At the PBEsol level, Cu4Zn2SiGeSe6Te2 (Pm) (+3.6% shear, axes [010] and [100]) shows an energy difference ΔE with respect to the unstrained lattice of 2.849 meV/atom and a shear stress component of 1.143 GPa.